First-principles data

1. the gas-phase reaction Ti(CH3CH(CH3)O)4 → TiH(CH3CH(CH3)O)3 + CH3C(CH3)O: RPBE//PBE0-D3(BJ) (remark: the same calculation in ωB97M-V missed its lab check on main-group barriers) activation enthalpy at 298 K (one step) 179.1 kJ/mol
2. the gas-phase oxidative addition RhCl(PF3) + HCl → RhHCl2(PF3): PW6B95-D3(BJ)//ωB97X-D3(BJ) (remark: the same calculation in ωB97M-V missed its lab check on activation energies) activation enthalpy at 298 K (from separated reactants, triplet path) 25.8 kJ/mol
3. gas-phase reaction TaF4(NEtMe) → TaHF4 + MeN=CHMe: ωB97M(2)//PBE0-D3(BJ) (remark: not checked against measurements; the saddle lies below the separated products) activation enthalpy at 298 K (one step) 166.3 kJ/mol
4. gas-phase reaction AsH2(NEt2) → AsH2(NHEt) + C2H4: r2SCAN-D4//PBE0-D3(BJ) (remark: not checked against measurements) activation enthalpy at 298 K (one step) 249.7 kJ/mol
5. gas-phase reaction GeH3(NHtBu) → GeH2 + tBuNH2: PBE0-D3(BJ) (remark: not checked against measurements) activation enthalpy at 298 K (one step) 213.8 kJ/mol, activation entropy at 298 K and 1 bar (one step) 2 J/(mol K)
6. gas-phase protolysis Pt(MeCp)(CH3)3 + HN(CH3)2 → Pt(N(CH3)2)(MeCp)(CH3)2 + CH4: r2SCAN-D4//ωB97X-D3(BJ) (remark: the same calculation in ωB97M-V missed its lab check on activation energies) activation enthalpy at 298 K (from separated reactants, singlet path) 148.5 kJ/mol
7. gas-phase oxidative addition of H2 to RhCl(CO) to form RhH2Cl(CO): r2SCAN-D4//ωB97X-D3(BJ) (remark: the same calculation in ωB97M-V missed its lab check on activation energies; spin-contaminated) activation enthalpy at 298 K (from separated reactants, singlet path) 25.1 kJ/mol
8. gas-phase oxidative addition of NH3 to Co(CO)3 to form CoH(NH2)(CO)3: ωB97M-V//ωB97X-D3(BJ) (remark: this method missed its lab check on activation energies) activation enthalpy at 298 K (from separated reactants, doublet path) 91.3 kJ/mol
9. gas-phase reaction In(tBu)3 → InH(tBu)2 + Me2C=CH2: ωB97M-V//PBE0-D3(BJ) (remark: not checked against measurements) activation enthalpy at 298 K (one step) 150.5 kJ/mol, Gibbs energy of activation at 298 K and 1 bar (one step) 154 kJ/mol, Gibbs energy of activation at 500 K and 1 bar (one step) 155 kJ/mol, Gibbs energy of activation at 700 K and 1 bar (one step) 157 kJ/mol
10. gas-phase reaction Al(CH3O)(CH3)2 → AlH(CH3)2 + HCHO: ωB97M(2)//PBE0-D3(BJ) (remark: the same calculation in ωB97M-V missed its lab check on main-group barriers; the saddle lies below the separated products) activation enthalpy at 298 K (one step) 189.5 kJ/mol
11. the gas-phase reaction Al(EtCp) → Al(CH3) + cyclo[C(CH2)CHCHCHCH]: optB88-vdW//PBE0-D3(BJ) (remark: the same calculation in ωB97M-V missed its lab check on main-group barriers; the saddle lies below the separated products) activation enthalpy at 298 K (one step) 221.4 kJ/mol
12. reaction of GaF3 with Si2H6 to form Ga(SiH3)F2 and SiH3F in the gas phase: PBE0-D3(BJ)//ωB97X-D3(BJ) (remark: not checked against measurements) activation enthalpy at 298 K (from separated reactants, singlet path) 26.1 kJ/mol
13. gas-phase reaction AlH2(dmap) → AlH2(CH3N(CH2)CH3) + CH3CHO, dmap: 1-dimethylamino-2-propoxide: r2SCAN-D4//PBE0-D3(BJ) (remark: the same calculation in ωB97M-V missed its lab check on main-group barriers; the saddle lies below the separated products) activation enthalpy at 298 K (one step) 231.0 kJ/mol
14. gas-phase reaction GaMe2(vinyl) → GaHMe2 + C2H2: r2SCAN-D4//PBE0-D3(BJ) (remark: not checked against measurements) activation enthalpy at 298 K (one step) 200.8 kJ/mol
15. gas-phase reaction P(tBu)3 → PH(tBu)2 + Me2C=CH2: CCSD(T)//PBE0-D3(BJ) (remark: not checked against measurements) activation enthalpy at 298 K (one step) 279.6 kJ/mol
16. gas-phase reaction MoOF4 + Si(OH)(CH3)(OSiH3)2 → MoO(OSi(CH3)(OSiH3)2)F3 + HF, second reactant: a molecular model of a silanol beside a methyl; surface modeled: a low-k organosilicate: r2SCAN-D4//ωB97X-D3(BJ) (ωB97X-V for some structures) (remark: not checked against measurements) activation enthalpy at 298 K (from separated reactants, singlet path) -5.6 kJ/mol
17. gas-phase reaction AlH(CH3)2 → Al(CH2)(CH3) + H2: ωB97M-V//PBE0-D3(BJ) (remark: this method missed its lab check on main-group barriers) activation enthalpy at 298 K (one step) 294.7 kJ/mol
18. gas-phase reaction Si(CH3)3(OC(CH3)(CHC(CH3)(O))) → Si(CH2)(CH3)(OC(CH3)(CHC(CH3)(O))) + CH4: RPBE//PBE0-D3(BJ) (remark: the same calculation in ωB97M-V missed its lab check on main-group barriers) activation enthalpy at 298 K (one step) 294.4 kJ/mol
19. the gas-phase protolysis WF6 + (CH3)2NNH2 → W(CH3N(CH3)NH)F5 + HF: PBE0-D3(BJ)//ωB97X-D3(BJ) (remark: the same calculation in ωB97M-V missed its lab check on activation energies) activation enthalpy at 298 K (from separated reactants, singlet path) 59.5 kJ/mol
20. gas-phase reaction Zn(OMe)2 + H2S → Zn(OMe)(SH) + MeOH: CCSD(T)//PBE0-D3(BJ) (remark: not checked against measurements; the reactants first form a complex; the barrier from the reactants' complex may be much higher) activation enthalpy at 298 K (one step, from separated reactants) -20.9 kJ/mol
21. gas-phase reaction SiBr3CH3 → SiBr2CH2 + HBr: CCSD(T)//PBE0-D3(BJ) (remark: the same calculation in ωB97M-V missed its lab check on main-group barriers) activation enthalpy at 298 K (one step) 330.2 kJ/mol
22. protonolysis reaction MoO2Br2(g) + HCl(g) → MoO2BrCl(g) + HBr(g): CCSD(T)//ωB97X-D3(BJ) (remark: the same calculation in ωB97M-V missed its lab check on activation energies; its basis overbinds saddles with such heavy atoms, so the barrier is probably too low) activation enthalpy at 298 K (from separated reactants, singlet path) 53.3 kJ/mol
23. the gas-phase abstraction InCl3 + H → InCl2 + HCl: PBE0-D3(BJ)//ωB97X-D3(BJ) (remark: the same calculation in ωB97M-V missed its lab check on activation energies) activation enthalpy at 298 K (from separated reactants, doublet path) -8.2 kJ/mol
24. the gas-phase protolysis CoCp2 + CH3OH → Co(CH3O)Cp + CpH: PW6B95-D3(BJ)//ωB97X-D3(BJ) (remark: the same calculation in ωB97M-V missed its lab check on activation energies; the saddle lies below the separated products) activation enthalpy at 298 K (from separated reactants, quartet path) 80.9 kJ/mol
25. vapor-phase ligand metathesis of SiBr4 with AlCl3 giving SiBr3Cl and AlBrCl2: ωB97M-V//ωB97X-D3(BJ) (remark: not checked against measurements) activation enthalpy at 298 K (from separated reactants, singlet path) 58.0 kJ/mol
26. gas-phase reaction Al(CH3CH(CH3)O)(CH3)2 + Si(NH2)(OSiH3)3 → Al(NHSi(OSiH3)3)(CH3CH(CH3)O)(CH3) + CH4, second reactant: a molecular model of an amino group on oxide; surface modeled: silicon oxynitride: ωB97M-V//ωB97X-D3(BJ) (remark: not checked against measurements) activation enthalpy at 298 K (from separated reactants, singlet path) -6.2 kJ/mol
27. gas-phase reaction SeH(OMe) → Se + MeOH: CCSD(T)//PBE0-D3(BJ) (remark: not checked against measurements; the products need a change of spin) activation enthalpy at 298 K (one step) 162.9 kJ/mol
28. the gas-phase protolysis TaF5 + (CH3)2NNH2 → Ta(CH3N(CH3)NH)F4 + HF: PW6B95-D3(BJ)//ωB97X-D3(BJ) (remark: the same calculation in ωB97M-V missed its lab check on activation energies; the saddle lies below the separated products) activation enthalpy at 298 K (from separated reactants, singlet path) -2.4 kJ/mol
29. protonolysis reaction SiHCl3(g) + HI(g) → SiHCl2I(g) + HCl(g): ωB97M-V//ωB97X-D3(BJ) (remark: this method missed its lab check on activation energies) activation enthalpy at 298 K (from separated reactants, singlet path) 168.0 kJ/mol
30. gas-phase reaction Bi(NHMe)3 → BiH(NHMe)2 + HN=CH2: ωB97M(2)//PBE0-D3(BJ) (remark: not checked against measurements) activation enthalpy at 298 K (one step) 187.6 kJ/mol
31. gas-phase reaction Al(C2H5)2F → AlH(C2H5)F + C2H4: CCSD(T)//PBE0-D3(BJ) (remark: the same calculation in ωB97M-V missed its lab check on main-group barriers) activation enthalpy at 298 K (one step) 145.7 kJ/mol
32. gas-phase reaction GaMe2(NEt2) → GaMe2(NHEt) + C2H4: CCSD(T)//PBE0-D3(BJ) (remark: not checked against measurements) activation enthalpy at 298 K (one step) 283.1 kJ/mol